Computed values

ordered In0.5Ga0.5VO4 in C2/m by PBEsol → shear modulus (Hill average) 49.23 GPa, Young's modulus (Hill average) 125.2 GPa, highest zone-centre vibration of the computed cell 942.9 cm⁻¹, energy of mixing from InVO4 and GaVO4 in the Cmcm structure -0.958 meV/atom, Poisson's ratio (Hill average) 0.272, longitudinal speed of sound in a polycrystal 5.859 km/s
SrCo3AlGa in P63/mmc by SevenNet-0 (machine-learned potential) → shear modulus (Hill average) 53.66 GPa, Young's modulus (Hill average) 138.7 GPa, highest zone-centre vibration of the computed cell 386.0 cm⁻¹, energy of mixing from SrCo3Ga2 and SrCo3Al2 in the P6/mmm structure -2.109 meV/atom, Poisson's ratio (Hill average) 0.293, longitudinal speed of sound in a polycrystal 5.416 km/s
ordered In0.2Al0.8Sb0.8As0.2 in R3m by PBEsol → shear modulus (Hill average) 27.02 GPa, Young's modulus (Hill average) 69.35 GPa, elastic constant C11 92.62 GPa, elastic constant C12 36.45 GPa, elastic constant C13 29.60 GPa, elastic constant C33 103.5 GPa
RhIn2 in I4/mcm by PET-MAD-S 1.6 (machine-learned potential) (remark: doubtful) → shear modulus (Hill average) 40.45 GPa, Young's modulus (Hill average) 107.4 GPa, elastic constant C11 193.4 GPa, elastic constant C12 39.07 GPa, elastic constant C13 68.43 GPa, elastic constant C33 200.0 GPa
Sc2HfCu in P4/mmm by MACE-MPA-0 (machine-learned potential) → shear modulus (Hill average) 42.48 GPa, Young's modulus (Hill average) 107.4 GPa, elastic constant C11 140.2 GPa, elastic constant C12 37.14 GPa, elastic constant C13 53.69 GPa, elastic constant C33 112.5 GPa
Zr4PtCu in Cmmm by MACE-MPA-0 (machine-learned potential) → shear modulus (Hill average) 54.54 GPa, Young's modulus (Hill average) 145.2 GPa, Poisson's ratio (Hill average) 0.331, longitudinal speed of sound in a polycrystal 4.976 km/s, transverse speed of sound in a polycrystal 2.498 km/s, elastic Debye temperature 308.6 K
Ag2SnS2Se in Cmc21 by PBEsol → shear modulus (Hill average) 13.58 GPa, Young's modulus (Hill average) 37.74 GPa, Poisson's ratio (Hill average) 0.389, longitudinal speed of sound in a polycrystal 3.740 km/s, transverse speed of sound in a polycrystal 1.592 km/s, elastic Debye temperature 184.0 K
MgPbCdSnTe4 in P2/m by SevenNet-0 (machine-learned potential) → shear modulus (Hill average) 17.89 GPa, Young's modulus (Hill average) 47.22 GPa, highest zone-centre vibration of the computed cell 173.8 cm⁻¹, energy of mixing from Pb2CdSnTe4 and Mg2CdSnTe4 in the P2/m structure 0.446 meV/atom, Poisson's ratio (Hill average) 0.320, longitudinal speed of sound in a polycrystal 3.208 km/s